According to HSE06 on r2SCAN geometries, an In atom (bonded to 5 O and 1 H; to 5 O without the defect; 2.11 Å from the defect) at an O vacancy holding two H (charge +2; as one H on metal and a hydroxyl; the missing O was bonded to 3 In and 1 Ga; nearest metals Ga at 1.9 Å, In at 2.3 Å, In at 2.4 Å, In at 2.6 Å and In at 3.5 Å) in low-density a-InGaZnO4 (ρ = 5.53 g/cm³) (remark: such values missed their lab check, which had only other elements; a learned potential made the glass; includes a lasting rearrangement of the glass) has a QCC C_Q for In-115 of 260 MHz.